Computed values

- adsorbed AlH(Me-amd) on iridium (111), Me-amd: N,N'-dimethylacetamidinate: optB88-vdW//rev-vdW-DF2 (remark: the same calculation in rev-vdW-DF2 missed its lab check; a bond is so stretched that an adsorbate may be little more than its pieces) formation energy (against Al(s), CH4(g), NH3(g) and H2(g)) 0.22 eV